CaCuLa (space group Cmcm, #63)
functional: DFT (r2SCAN)
second-order elastic constant C44: 27.6 GPa
second-order elastic constant C55: 13.2 GPa
second-order elastic constant C66: 5.6 GPa

K5Mo4O16Tl (space group P2/m, #10)
functional: DFT (r2SCAN)
energy above the ground-state hull: 0.0 meV/atom
cohesive energy: 4.98 eV/atom
volumetric mass density: 4.06 g/cm3
formation enthalpy with spin-orbit coupling: -2.121 eV/atom

MnMoO8Pa2 (space group I-4m2, #119)
functional: r2SCAN+U shifted to the HSE06 gap
n(E ⊥ c) at 589 nm: 2.40
real part of the refractive index for E ∥ c at 589 nm: 2.41

CdCl6MnNa2 (space group R3, #146)
functional: r2SCAN+U shifted to the HSE06 gap
refractive index in the long-wavelength limit: 1.74
clamped-ion dielectric permittivity ε(∞): 3.04
optical constant n at 589 nm: 1.78
long-wavelength birefringence: 0.002
refractive-index anisotropy at 589 nm: 0.001
Abbe number: 34

SrY2Se4 (space group Pnma)
functional: r2SCAN+rVV10
mean Bader atomic volume of strontium: 19.6 Å³
mean Bader atomic volume of yttrium: 15.2 Å³
mean Bader atomic volume of selenium: 35.7 Å³

PtBi4 (space group C2/c)
functional: r2SCAN+rVV10
density of states at the Fermi level with spin-orbit coupling: 0.39 per eV per atom

C18H36F6N4NiO6S4 (space group P-1)
functional: hybrid DFT (HSE06)
theoretical Eg (direct): 4.03 eV
theoretical SOC-corrected band gap: 4.02 eV

C16H12N2S3 (space group P-1)
functional: r2SCAN+rVV10
electron effective mass for density of states calculations: 11 m0
effective density of states at the conduction band edge at 300 K: 9.4e+20 cm⁻³
E_CB2 − E_CB1: 0.00 eV
hole effective mass: 9.5 m0
hole DOS effective mass: 5.6 m0
valence-band effective DOS at 300 K: 3.3e+20 cm⁻³

FePd3Pt2 (space group P2_1/m, #11)
functional: DFT (r2SCAN)
theoretical SOC-corrected band gap: 0.00 eV

Ga9Mn13 (space group C2/m, #12)
functional: DFT (r2SCAN)
mean atomic volume: 15 A^3/atom

AgSbOSe (space group P4/nmm)
functional: DFT (r2SCAN)
r2SCAN Eg w/o SOC: 0.34 eV

CrF6Zr (space group I4/mmm, #139)
functional: r2SCAN+U
average spin moment ms per Cr site including the moments it induces: 4 μB